Calculated properties

rVV10 predicts that NiPTe (space group P3m1) (remark: without LO-TO splitting) has a highest-frequency Γ mode without LO–TO splitting of 260 1/cm.